DFT results

* Rb$_2$NiAs$_2$ [Cmcm, no. 63]: r²SCAN+rVV10 hole mass (along c) 0.71 m_e
* SrVF$_6$ [P$\bar{1}$, no. 2]: r²SCAN+U hole mass (at 16° from the normal to the ab plane) 19 m_e